Simulation summary

SrCu2O3 (space group Cmmm), Ag substituting for Cu, 1 in 12; vdW-DF2; density of states N(E) averaged over approximately EF ± 0.4 eV: 0.307 states/eV per atom
NbPt₉Zn₂ (space group P4/mmm), neutral Va_Pt (site 3 of 4), 24-atom supercell, elemental reference states; DFT-PBEsol; ΔEf: 1.87 eV
half-Heusler TiRhSb (space group F-43m), (110) surface, 4.3 Å film; BEEF-vdW; E_vac − E_VBM: 4.46 eV
LaCoC (space group P2₁/c); DFT-HSE06 (remark: doubtful); calculated E_gap: 0.29 eV
Mn₄As₆S₃ (space group R3m), P_As (site 2 of 4), substitution level 1/12; SevenNet-l3i5 (machine-learned potential); substitution energy E_sub: -0.10 eV
La3ScO6 (space group Amm2), N substituting for O (next to 2 Sc), 1 in 18; DFT-PBEsol; total spin magnetic moment of the cell: 1 Bohr magnetons; maximum spin magnetic moment on a single atom: 0.610 Bohr magnetons
Y5ZrN6 (space group C2/m); DFT-PBEsol; density of states N(E) averaged over approximately EF ± 0.4 eV: 0.125 states/eV per atom; arithmetic mean of the Voigt and Reuss shear moduli: 138.9 GPa; Hill-averaged Young's modulus: 334.1 GPa; Hill-averaged Poisson ratio: 0.202; longitudinal wave speed cL in a polycrystal: 7.728 km s⁻¹; transverse elastic wave velocity in the polycrystal: 4.721 km s⁻¹
TiTa (101) (space group P4/mmm), 10.3 Å slab; HSE03; work function Φ: 3.40 eV
MnNi₅Zn₆ (001) (space group Immm), 16.9 Å slab; DFT-PBEsol; surface energy: 1.86 J/m^2
Y₄Ir₇Ge₆ (space group Im3̄m), Sn_Ge, with 16.7% tin; DFT-HSE06; density of states N(E) averaged over approximately EF ± 0.4 eV: 0.273 states/eV per atom
Rb2NbBr2I4 (space group C2/m), Se substituting for I (3-fold site), 1 in 16; DFT-PBEsol; density of states N(E) averaged over approximately EF ± 0.4 eV: 0.634 states/eV per atom
V2Pt3Zn (space group P4/mmm); SOGGA; density of states N(E) averaged over approximately EF ± 0.2 eV: 0.586 states/eV per atom
HfWC (space group P31m), neutral C vacancy (site 2 of 2), 27-atom cell, from the pure elements; DFT-r2SCAN; ΔEf: 2.74 eV
ordered Mg₀.₇₅Cd₀.₂₅S (space group P4̄3m); DD-r2SCANH; calculated widest DOS gap near the Fermi level EF: 4.729 eV; calculated HOMO-LUMO energy gap ΔEHL: 4.729 eV
Ti₃Ru₂Cu (101) (space group P4/mmm), 8.7 Å slab; DFT-r2SCAN; density of states N(E) averaged over approximately EF ± 0.2 eV: 0.892 states/eV per atom
ordered Mg₀.₅Cd₀.₅Se (space group Cm), Li_Cd (site 2 of 2), substitution level 1/8; DFT-HSE06; calculated widest DOS gap near the Fermi level EF: 2.521 eV; calculated HOMO-LUMO energy gap ΔEHL: 0.000 eV
Y₂IrNi₃Ga₄ (space group C222), Pt_Ni (4-fold site), substitution level 1/9; vdW-DF3-opt1; density of states N(E) averaged over approximately EF ± 0.4 eV: 0.598 states/eV per atom
Hf₃Sc₃Ru₄Ni₂ (space group I4/mmm); DFT-r2SCAN; density of states N(E) averaged over approximately EF ± 0.4 eV: 0.405 states/eV per atom; arithmetic mean of the Voigt and Reuss shear moduli: 81.84 GPa; Hill-averaged Young's modulus: 210.9 GPa; highest zone-center phonon frequency of the computed cell: 294.3 cm⁻¹; mixing energy relative to Sc₃Ru₂Ni and Hf₃Ru₂Ni in the P4/mmm structure: -51.11 meV per atom; Hill-averaged Poisson ratio: 0.289
Ba₂OsH₆ (space group Fm3̄m), neutral Va_Ba, 36-atom supercell, elemental reference states; SevenNet-l3i5 (machine-learned potential); ΔEf: 1.92 eV
Sr₂UNiO₆ (space group Fm3̄m); DFT-PBEsol (remark: doubtful); directional harmonic mean hole mass ⟨1/mh*⟩⁻¹: 2.139 m_e; maximum spin magnetic moment on a single atom: 1.429 Bohr magnetons
ScNi, (110) film, t ≈ 9 Å, outermost Ni atoms replaced with Cu; DFT (LDA); density of states N(E) averaged over approximately EF ± 0.2 eV: 0.964 states/eV per atom
BaSi₂ (space group P6/mmm), Eu_Ba, substitution level 1/12; DFT-HSE06 (remark: doubtful: it includes the strain energy of another functional's geometry); substitution energy E_sub: 0.13 eV
PbSn₂HgTe₄ (space group P2/m); vdW-DF-cx; density of states N(E) averaged over approximately EF ± 0.4 eV: 0.373 states/eV per atom
TlCoCl3 (space group P63/mmc), neutral Tl-on-Co antisite, 30-atom cell; DFT-HSE06 (remark: doubtful); calculated widest DOS gap near the Fermi level EF: 1.884 eV
BaSrBiAt (space group R3m); DFT-r2SCAN; enthalpy of formation: -1.55 eV per atom
MgZn2Se2Te (space group P3m1), neutral Te-on-Se antisite (site 3 of 4), 48-atom cell, from the pure elements; PET-OMat-S (machine-learned potential); ΔEf: 0.90 eV
CoPt₂Ni (112̄0) (space group R3̄m), 4.0 Å slab; HISS; calculated E_gap: 0.00 eV
Ta₂Co (space group I4/mcm), Ir_Co, substitution level 1/8; DFT (LDA); density of states N(E) averaged over approximately EF ± 0.4 eV: 0.929 states/eV per atom
Pd2PtNiS8 (space group C2/m); rev-vdW-DF2; cell volume per atom: 18.9 Å³/atom
Ge₄C (space group P1̄); DFT-r2SCAN; density of states N(E) averaged over approximately EF ± 0.4 eV: 0.054 states/eV per atom
Ni₂Co₄PdPt (space group Pm); DFT-r2SCAN; magnetic moment: 1.16 Bohr magnetons per atom
YPd3Au4 (space group Immm); GAM; density of states N(E) averaged over approximately EF ± 0.2 eV: 0.378 states/eV per atom